Computed values

According to a dielectric-dependent hybrid + SOC, the LaGaO3/PbTiO3 heterojunction, (001) orientation, at the in-plane lattice constant of K0.5Ag0.5NbO3 has a hole barrier from the first layer into the second of -1.12 eV, a calculated first layer's gap of 5.56 eV and a calculated second layer's gap of 2.42 eV.

At the r2SCAN+rVV10 with HSE06 band edges level, trigonal Li2ZrF6(10-10) deposited on TiO2(100) (P4_2/mnm) shows a valence offset (film less substrate) of -2.13 eV and a conduction offset (film less substrate) of 3.48 eV.

According to r2SCAN+rVV10, a film of MoSi2-type OsAl2(101) on tetragonal Si3Ge(112) [diamond structure (110)] has a work of separation of 2.83 J/m², a shortest distance across of 2.39 Å and an interface dipole of -0.473 eV.

According to r2SCAN+rVV10 with HSE06 band edges, orthorhombic Na2S5(110) deposited on cubic GaAs(110) has a valence offset (film less substrate) of -1.02 eV and a conduction offset (film less substrate) of 0.458 eV.

According to r2SCAN+rVV10, a film of face-centered cubic Al(100) on triclinic Bi4O7(100) has a shortest distance across of 1.73 Å and an interface dipole of -0.133 eV.

At the r2SCAN+rVV10 level, a film of hexagonal Ti(0001) on trigonal Nd2O2S(0001) (remark: this method failed a lab check: work of separation) shows a work of separation of 2.36 J/m².

According to r2SCAN+rVV10, a film of α-Ga(100) on L12 TmIn3(100) has a work of separation of 1.63 J/m², a shortest distance across of 2.76 Å and a contact potential of 0.940 eV.

According to an optimally tuned hybrid (PBE-based, with a spin-orbit correction), OsAl2 (I4/mmm) has a calculated excess of the least direct gap over the band gap, by the optimally tuned hybrid of 0.95 eV.

At the r2SCAN+rVV10 with HSE06 band edges level, rhombohedral BiFeO3(11-20) deposited on trigonal Si3N4(10-10) shows a valence offset (film less substrate) of -0.199 eV and a conduction offset (film less substrate) of -2.96 eV.

According to r2SCAN+rVV10, Immm RbO(011) on Pna21 ZnSiN2(100), fit 2 has a work of separation of 0.445 J/m², a shortest distance across of 1.98 Å and an interface dipole of -2.14 eV.

According to r2SCAN+rVV10, a film of cubic C(100) on rhombohedral MgTiO3(10-14), coincidence cell 2 has a work of separation of 1.38 J/m², a shortest distance across of 1.39 Å and an interface dipole of 1.20 eV.

According to r2SCAN+rVV10 with HSE06 band edges, a Rh(001) coating on HfO2(001) (tetragonal zirconia structure) has an electron barrier of 2.34 eV.

According to r2SCAN+rVV10, a film of A15 Nb3Au(100) on cubic MgS(100), coincidence cell 2 (remark: this method failed a lab check: work of separation) has a work of separation of 1.36 J/m².

According to r2SCAN+rVV10, a film of tetragonal CaO2(001) on cubic CaO(100) has a work of separation of 1.19 J/m², a shortest distance across of 2.26 Å and an interface dipole of 1.47 eV.

According to r2SCAN+rVV10, a film of tetragonal HfSiS(001) on orthorhombic GeSe(001) has a shortest distance across of 2.81 Å and an interface dipole of 0.530 eV.

At the r2SCAN+rVV10 with HSE06's edges level, Zr4Zn2In5 (P2/m) shows a Schottky barrier for electrons against GaN(10−10) by r2SCAN+rVV10 with HSE06's edges of 0.74 eV and a Schottky barrier for holes against GaN(10−10) by r2SCAN+rVV10 with HSE06's edges of 2.51 eV.